## TaTi3Si3Ge (Pm)
WC results
density of states within about 0.2 eV of the Fermi level: 0.480 states/eV per atom

## PbSO4 (Pmn21)
PBE results
calculated band gap: 4.06 eV

## LaLuAl2O6 (I-42m)
LDA results
formation energy: -3.63 eV per atom

## Na3Li3As2 (P3m1)
PBE results
elastic constant C13: 6.94 GPa
elastic constant C33: 66.37 GPa
elastic constant C44: 7.78 GPa

## Na2PdBr3Cl (Amm2)
PBEsol results
volume: 26.4 Å³ per atom

## perovskite RbVF3
PBE+rVV10L results
largest spin moment on one atom: 2.633 μB

## Pt2Al3 (P-3m1), (0001) biaxial strain, ε = -2.4%
r2SCAN results
remark: without LO-TO splitting
highest zone-center phonon frequency: 362 cm⁻¹

## InScO3 (Cm)
GW (G0W0 from PBE) results
calculated smallest direct gap: 4.252 eV

## NaSb (P21/c), (100) biaxial strain, ε = -1.6%
r2SCAN results
hole mass (harmonic mean over directions): 0.852 m_e
energy relative to the unstrained cell: 2.454 meV/atom
mean in-plane stress, positive in tension: -0.848 GPa

## GeBiSbTe4 (C2/m), (001) biaxial strain, ε = -0.8%
PBEsol results
lattice constant a: 26.23 Å
lattice constant b: 4.227 Å
lattice constant c: 7.467 Å
density: 7.372 g/cm³
mean distance to the nearest neighbour: 2.980 Å
shortest distance from Sb to its first shell of neighbours: 2.996 Å

## SnS2 (Fd-3m)
PET-MAD-S 1.6+D3(BJ) (machine-learned potential) results
volume: 23.1 Å³ per atom

## WAs2O7 (P21/c), (010) biaxial strain, ε = +2.4%
r2SCAN results
remark: doubtful
hole mass (harmonic mean over directions): 3.024 m_e